First-principles data

- Ti2Ir2In [P4/mbm]: TM DOS within ~0.4 eV of E_F 0.654 states/eV per atom
- Ag3CsSe2 [C2/m], (100) face, 15.2 Å thick layer: sX-LDA E_vac − E_VBM 4.41 eV
- Co4Cr [I4/m], (001) face, 6.9 Å thick layer: PBEsol+DMFT max. long-lived d moment (PM state) 3.305 μ_B, largest instantaneous d-shell magnetic moment 3.651 μ_B
- Pb3Zr2TiO9 [P3m1], neutral Ti-on-Pb antisite (site 2 of 3), 30-atom cell, from the pure elements: DFT-r2SCAN formation energy -0.46 eV
- Ge2Zn2Zr [Cmcm], (001) face, 9.5 Å thick layer: DFT-r2SCAN mean NN distance 2.628 angstrom, separation of the film's two opposite outermost atomic planes 8.055 angstrom, shortest interatomic distance d_min 2.498 angstrom
- InPb3Zr5 [P63/mcm]: DFT (LDA) DOS within ~0.4 eV of E_F 0.715 states/eV per atom
- Cd4FeOTe4 [I-4]: DFT-PBEsol formation energy per atom -0.32 eV per atom
- Cl8Mn3Na2 [R-3m], O-on-Cl substitution (O_Cl) (3-fold site), substitution level 1/16: DFT-PBEsol net spin magnetic moment per cell 29 μ_B
- In4Nb2O16PV [Imm2]: DFT-HSE06 alloy formation enthalpy from the Amm2 parent compounds In2NbVO8 and In2NbPO8 3.762 meV per atom
- HfNiSi2 [P4/nmm], Pt-on-Ni substitution (Pt_Ni), substitution level 1/8: DFT-HSE06 substitution energy -0.26 eV
- Nb6PtV [I4/mmm], (100) face, 4.6 Å thick layer: DFT-HSE06 (remark: doubtful: it includes the strain energy of another functional's geometry) surface energy σ 2.37 J/m²
- ordered Hf0.5Ti1.5CrIr [I4mm]: DFT-r2SCAN K_0 205 GPa
- SbSnTe3 [P-1], neutral Sb-on-Sn antisite (Sb_Sn), periodic cell with 30 atoms: r2SCAN+rVV10 avg. 1NN radial relaxation around the defect (+ outward, − inward) 0.001 angstrom, maximum host-atom displacement 0.026 angstrom
- InP, (110) face, 6.2 Å thick layer: mBEEF conduction band minimum below the vacuum level 4.56 eV [measured: electron affinity 4.38 eV (single crystal, (110) face, photoelectric threshold minus gap)]
- EuGa [C2/m], (001) surface, 10.5 Å film: BEEF-vdW workfunction 3.04 eV
- GeIn7Sr2 [P-4m2], neutral In vacancy (V_In) (site 3 of 5), periodic cell with 30 atoms: DFT-PBEsol DOS within ~0.4 eV of E_F 0.403 states/eV per atom
- HfTi4Mo3Si8 [Pmm2], In substituting for Si (site 2 of 4), 1 in 16: DFT-PBEsol unit cell dimension a 3.146 angstrom, unit cell dimension b 8.025 angstrom, c 9.509 angstrom, average distance from the dopant site to its 12 nearest neighbors 2.878 angstrom, ΔV/V (per-atom volumes) 1.677 %
- ordered Ga0.4Al0.6As0.6Sb0.4 [Imm2], (100) face, 4.1 Å thick layer: DFT (LDA) conduction band minimum below the vacuum level 4.03 eV
- Al2BaS4 [Cccm]: DFT-r2SCAN m_h* (harmonic average over directions) 0.896 m₀, isotropic shear modulus μ (Hill approximation) 20.84 GPa, modulus of elasticity (Hill average) 52.44 GPa, Poisson's ratio ν_H in the Hill approximation 0.258, longitudinal wave speed c_L in a polycrystal 4.659 km s⁻¹, polycrystalline shear wave velocity 2.661 km s⁻¹
- ordered LaCo2Si0.5Ge0.5N [Amm2]: DFT-HSE06 DOS within ~0.4 eV of E_F 0.255 states/eV per atom, spin polarization near the Fermi level 9.40 %, largest atomic spin magnetic moment 1.963 μ_B
- ordered In0.4Al0.6P0.6Sb0.4 [R3m], (11-20) face, 6.2 Å thick layer: DFT-PBEsol surface energy σ 0.61 J/m²
- La6NO5 [C2/m], (010) face, 10.9 Å thick layer: HSEsol (remark: doubtful: it includes the strain energy of another functional's geometry) surface energy σ 1.36 J/m²
- Fe2Mn2Ni5Pd [Pmmm]: DFT (LDA) (remark: doubtful: it includes the strain energy of another functional's geometry) formation energy per atom 0.08 eV per atom
- AlO4W [P21/c], (010) face, 9.0 Å thick layer: HISS E_vac − E_VBM 5.45 eV
- CrCs4Se4 [I-42m]: PET-OMat-S (machine-learned potential) average volume per atom 42.3 A^3/atom
- AlBNP [R3m], Zn substituting for Al, 1 in 13: rVV10 calculated largest gap near E_F 1.031 eV, calculated HOMO-LUMO gap 0.000 eV
- K2NiO2 [I4/mmm]: PBEsol+U net spin moment 0.40 μ_B/atom
- Bi2LaSb2 [Cmcm]: DFT-HSE06 (remark: doubtful: it includes the strain energy of another functional's geometry) formation energy per atom -0.50 eV per atom
- Ir4Mo11Ta [P1], widely separated impurity pair: optPBE-vdW (remark: doubtful: it includes the strain energy of another functional's geometry) E(pair) − E(isolated defects) 0.017 eV
- BiO3Sc [P21/c], (001) face, 15.0 Å thick layer: HISS (remark: doubtful: it includes the strain energy of another functional's geometry) surface energy σ 0.43 J/m²
- clinopyroxene CaGe2O6Zn [C2/c], Si-on-Ge substitution (Si_Ge), substitution level 1/8: DFT-r2SCAN unit cell dimension a 10.13 angstrom, unit cell dimension b 8.957 angstrom, c 5.414 angstrom, average distance from the dopant site to its 4 nearest neighbors 1.644 angstrom, ΔV/V (per-atom volumes) -0.785 %
- AcNaPb2SSe3 [Imm2]: DFT-r2SCAN average volume per atom 29.0 A^3/atom